Simulation summary

low-density amorphous structure of InGaZnO₄ at 5.53 grams per cubic centimetre, O atom (bonded to 1 In, 1 Ga and 1 Zn; 2.50 Å from the defect) at an O vacancy holding one H (charge -1; as H on metal; the missing O was bonded to 2 In and 1 Zn; nearest metals Zn at 1.7 Å, In at 1.7 Å, In at 2.3 Å, Zn at 3.2 Å and In at 3.3 Å) by r²SCAN (remark: not checked against measurements; a learned potential made the glass; metals trap two of the electrons, and in HSE06 such forms are almost never as stable as charge +1; without the cell's charged background, about 0.2 eV higher per unit of positive charge; with the core hole its sign may differ) => initial-state O 1s binding-energy shift (relative to its element's mean in the defect-free film) -0.12 eV, initial-state O 1s binding-energy shift (relative to the same atom without the defect) -0.07 eV